Ni-Pd-Pt compound NiPd₂Pt₂ (space group #139) by r²SCAN with spin–orbit coupling → MAE/V -1.64 MJ/m³, magnetocrystalline anisotropy (MCA) -0.73 meV per magnetic atom
Mg-Zr-Pt compound Mg₂ZrPt (space group #63) by r²SCAN → Vzz(Pt) 5.41 ×10²¹ V/m², Pt quadrupolar asymmetry parameter ηQ 0.86
Hf₂TiIrAu₂Al₃ (space group #38) by r²SCAN → Vzz(Ir) -14.1 ×10²¹ V/m², Ir quadrupolar asymmetry parameter ηQ 0.21, unsigned quadrupole coupling constant (QCC) of Ir 278 MHz, highest zero-field quadrupole resonance frequency of the Ir nuclei 140 MHz
wurtzite Ge₀.₅Si₀.₅ (space group #186) by r²SCAN with spin–orbit coupling (remark: The undoped crystal's own electrons and holes change the coefficient by 10 μV/K or more up to 10¹⁸ per cm³ at 600 K and up to 10¹⁹ at 900 K, and the second set's often at heavier doping and lower temperature too. Those values, of which some even have their sign reversed, hang on the gap, and on giving electrons and holes the same relaxation time. r2SCAN usually makes a gap too narrow. HSE06 gives these bands a gap of 0.91 eV) → thermoelectric power of the undoped crystal parallel to the a axis at 300 K -242 μV K⁻¹, intrinsic Scc(300 K) -263 μV K⁻¹
lithium copper protactinium telluride Li₂Cu₂PaTe₄ (space group #12) by HSE06 → computed lowest direct bandgap 0.37 eV
cesium sodium technetium fluoride CsNaTcF₆ (space group #163) by r²SCAN with spin–orbit coupling → Tc orbital moment for magnetization along the c axis -0.053 Bohr magnetons, F orbital moment for magnetization along the c axis 0.003 Bohr magnetons, orbital magnetic moment of technetium with spins along [1 −1 0] -0.052 Bohr magnetons, orbital magnetic moment of fluorine with spins along [1 −1 0] 0.003 Bohr magnetons
zirconium gold indium nitride Zr₄AuInN₂ (space group #187), recoil-free γ-ray resonance absorption by gold-197 by r²SCAN → quadrupole splitting ΔEQ of Au -5.45 mm/s, Vzz(Au) -51.4 ×10²¹ V/m², Au quadrupolar asymmetry parameter ηQ 0.00
Ba5Hf4S13 (space group I4/mmm), holes by r²SCAN with spin–orbit coupling (remark: The undoped crystal's own electrons and holes change the coefficient by 10 μV/K or more up to 10¹⁹ per cm³ at 900 K, and the second set's often at heavier doping and lower temperature too. Those values hang on the gap, and on giving electrons and holes the same relaxation time. r2SCAN usually makes a gap too narrow. HSE06 gives these bands a gap of 1.37 eV) → max. power factor/τ (T = 300 K) 16 ×10¹⁰ W/(m K² s), max. power factor/τ (T = 600 K) 28 ×10¹⁰ W/(m K² s), max. power factor/τ (T = 900 K) 39 ×10¹⁰ W/(m K² s)
Mg(10-10)/ML MoTe₂ by r²SCAN+rVV10 → change in E_vac after adding the 2D layer 0.412 eV
magnesium tantalum oxide MgTa₂O₆ (space group #136), W_Ta center, under the most favorable growth conditions for the defect by r²SCAN with HSE06 band edges → defect formation enthalpy with the Fermi energy at midgap -0.53 eV
Fe₃(AsO₄)₂(O₂)₄ (space group #2) by r²SCAN+U → spacing between the uppermost valence band and the next one of like spin 0.05 eV
ordered GaSb₀.₇₅As₀.₂₅ (space group #121), Mn_Ga center, under the most favorable growth conditions for the defect by r²SCAN+rVV10 with HSE06 band edges → formation energy at the VBM for charge state 0 0.85 eV, formation energy at the VBM for charge state -1 1.05 eV